DFT results

one W-for-Al substitution 1.1 Å deep in Al3Ta(110) with Al termination / rev-vdW-DF2 (remark: this method missed its lab check on pure metals) / E_f(W_Al) with respect to solid W and Al 1.37 eV / energy of the impurity at this site relative to the same kind of site 4.0 Å deep (negative means more stable here) -0.23 eV
substitutional Si at a lattice site 4.5 Å below the stepped Rh(211) surface / BEEF-vdW on rescaled rev-vdW-DF2 geometries (remark: the same calculation in rev-vdW-DF2 missed its lab check on pure metals) / E_f(Si_Rh) with respect to solid Si and Rh -1.15 eV
Sn substituting for one Pd atom in the first layer of the Pd(111) surface / RPBE on rescaled rev-vdW-DF2 geometries (remark: the same calculation in rev-vdW-DF2 missed its lab check on pure metals) / substitution energy referenced to solid α-Sn and solid Pd -2.42 eV / energy of the impurity at this site relative to the same kind of site 4.5 Å deep (negative means more stable here) -0.27 eV
As substituting for one Si atom at a depth of 4.5 Å in Mo/Si-terminated tetragonal MoSi2(110) / r2SCAN+rVV10 on rescaled rev-vdW-DF2 geometries (remark: the same calculation in rev-vdW-DF2 missed its lab check on pure metals) / As-on-Si defect formation energy E_f (chemical potentials: gas-phase AsH3 − 3/2 H2 for As, elemental solid for Si) 0.20 eV
Mo(111) slab with a single Sn-for-Mo substitution at 2.5 Å depth / r2SCAN+rVV10 on rescaled rev-vdW-DF2 geometries (remark: the same calculation in rev-vdW-DF2 missed its lab check on pure metals) / substitution energy referenced to solid α-Sn and solid Mo 1.19 eV / energy of the impurity at this site relative to the same kind of site 5.2 Å deep (negative means more stable here) 0.18 eV
N in place of one Ti atom 1.3 Å below the Si-terminated C49-TiSi2(021) surface, axes a < c < b, N relaxes off the site / r2SCAN+rVV10 on rescaled rev-vdW-DF2 geometries (remark: the same calculation in rev-vdW-DF2 missed its lab check on pure metals; the real surface would probably be partly covered by its own adatoms; a host atom moved far off its site) / N-on-Ti defect formation energy E_f (chemical potentials: gas-phase NH3 − 3/2 H2 for N, elemental solid for Ti) 2.72 eV / energy of the impurity at this site relative to the same kind of site 4.5 Å deep (negative means more stable here) -1.29 eV
Ni-site Al in amorphous Zr61Ni39, averaged over the different sites / r2SCAN meta-GGA (remark: not checked against measurements; a learned potential made the glass; only 2 sites gave a value) / site-substitution energy against elemental bulk Al and Ni -0.13 eV
Ir(111) slab with a single I-for-Ir substitution at 2.2 Å depth / rev-vdW-DF2 (remark: this method missed its lab check on pure metals) / I-for-Ir substitutional energy with μ(I) = E(HI, gas) − ½E(H2, gas) and μ(Ir) = E(solid Ir) per atom 3.80 eV / energy of the impurity at this site relative to the same kind of site 4.4 Å deep (negative means more stable here) -0.47 eV
F in place of one Al atom 2.7 Å below the Al-terminated γ-TiAl(110) surface, indices of the four-atom cell, F relaxes off the site / rev-vdW-DF2 (remark: this method missed its lab check on pure metals) / F-for-Al substitutional energy with μ(F) = E(HF, gas) − ½E(H2, gas) and μ(Al) = E(solid Al) per atom 1.48 eV / energy of the impurity at this site relative to the same kind of site 5.5 Å deep (negative means more stable here) -0.09 eV
W-site Pt in amorphous W2N, averaged over the different sites / r2SCAN meta-GGA (remark: not checked against measurements; a learned potential made the glass) / site-substitution energy against elemental bulk Pt and W -0.55 eV
Al in place of one Sc atom 4.9 Å below the Al/Sc-terminated Al3Sc(111) surface / RPBE on rescaled rev-vdW-DF2 geometries (remark: the same calculation in rev-vdW-DF2 missed its lab check on pure metals) / E_f(Al_Sc) with respect to solid Al and Sc 2.46 eV
NiSi(010) slab with one As atom substituted at the Ni site 3.3 Å below its Ni/Si-terminated surface, c > a > b cell setting / r2SCAN+rVV10 on rescaled rev-vdW-DF2 geometries (remark: the same calculation in rev-vdW-DF2 missed its lab check on pure metals) / E_sub (As from AsH3(g) − 3/2 H2(g), Ni to FM bulk Ni) 3.00 eV / energy of the impurity at this site relative to the same kind of site 5.0 Å deep (negative means more stable here) -0.16 eV
Ru in place of one Si atom in the top plane of the Si-terminated MnP-type RhSi(011) surface, axes b < a < c / RPBE on rescaled rev-vdW-DF2 geometries (remark: the same calculation in rev-vdW-DF2 missed its lab check on pure metals) / E_f(Ru_Si) with respect to solid Ru and Si 3.16 eV / energy of the impurity at this site relative to the same kind of site 4.2 Å deep (negative means more stable here) -0.66 eV
substitutional C on the Ni site 0.7 Å below the Ni-terminated δ-Ni2Si(100) surface, axis convention b < a < c, C relaxes away from the substitutional site / RPBE on rescaled rev-vdW-DF2 geometries (remark: the same calculation in rev-vdW-DF2 missed its lab check on pure metals; the clean slab may be magnetic) / E_f(C_Ni) referenced to CH4(g) − 2 H2(g) and to FM bulk Ni 4.00 eV
one N-for-Si substitution 0.4 Å deep in TaSi2(10-12) with Si termination, relaxed N position: off-site / rev-vdW-DF2 (remark: this method missed its lab check on pure metals) / N-on-Si defect formation energy E_f (chemical potentials: gas-phase NH3 − 3/2 H2 for N, elemental solid for Si) 0.93 eV / energy of the impurity at this site relative to the same kind of site 4.2 Å deep (negative means more stable here) -1.98 eV
single In_Si defect 2.5 Å beneath the Si-terminated t-WSi2(112) surface / r2SCAN+rVV10 on rescaled rev-vdW-DF2 geometries (remark: the same calculation in rev-vdW-DF2 missed its lab check on pure metals; metastable, as a structure with a displaced host atom lies over 1 eV lower) / In-on-Si defect formation energy E_f (chemical potentials: gas-phase InH3 − 3/2 H2 for In, elemental solid for Si) 0.61 eV / energy of the impurity at this site relative to the same kind of site 4.4 Å deep (negative means more stable here) 0.28 eV